PdSe2 (space group Pa-3), Re substituting for Pd, 1 in 8 by r²SCAN → substitution energy 0.24 eV
orthorhombic Rb2SbF5 (space group Cmcm, no. 63), (001) surface, 10.2 Å thin film by r2SCAN+D4 (remark: doubtful: it includes the strain energy of another functional's geometry) → surface energy σ 0.33 J m⁻²
rhombohedral ordered NaLuSe0.25S1.75 (space group R3m, no. 160) by WC (remark: doubtful: it includes the strain energy of another functional's geometry) → NaLuSe2–NaLuS2 mixing energy (R-3m endmembers as reference) 3.760 meV atom⁻¹
cubic ZnGaBi (space group F-43m, no. 216), neutral Zn vacancy (V_Zn), 24-atom cell, chemical potentials of the pure elements by HSE (remark: doubtful: it includes the strain energy of another functional's geometry) → E_form 0.39 eV
monoclinic BeP2 (space group C2/c, no. 15), Al dopant on a P site (Al_P) (site 1 of 5), substitution level 1/16 by HSE12s → theoretical largest gap near E_F 0.207 eV, theoretical HOMO-LUMO energy gap ΔE_HL 0.207 eV, total spin moment per cell 0.001 Bohr magnetons, max. atomic spin moment m_s 0.000 Bohr magnetons
tetragonal NaAcPb2S4 (space group I-4m2, no. 119) by r²SCAN → formation energy per atom -1.39 eV per atom
MgHg4SeTe4 (space group Imm2), (010) surface, 4.6 Å film by MACE-MPA-0 (machine-learned potential) → surface energy σ 0.12 J m⁻²
orthorhombic ordered Sn0.3Ge0.3Si0.4 (space group Imm2, no. 44) by GGA-PBEsol (remark: doubtful: it relaxed to a cell whose proportions differ from the given one's by over 8%) → Ge3Si2–Sn3Si2 mixing energy (Imm2 endmembers as reference) 24.34 meV atom⁻¹